Calculated properties

## exchange reaction WCl5(g) + SiH2I2(g) → WCl4I(g) + SiH2ClI(g)
transition-state theory with Eckart tunneling on ωB97M-V//ωB97X-D3(BJ) results
remark: not checked against measurements; strong spin-orbit coupling is left out
log10 of the rate constant in cm³ molecule⁻¹ s⁻¹ (100 °C, high-pressure limit): -23.5
log10 of the rate constant in cm³ molecule⁻¹ s⁻¹ (200 °C, high-pressure limit): -21.8
log10 of the rate constant in cm³ molecule⁻¹ s⁻¹ (300 °C, high-pressure limit): -20.6
log10 of the rate constant in cm³ molecule⁻¹ s⁻¹ (400 °C, high-pressure limit): -19.8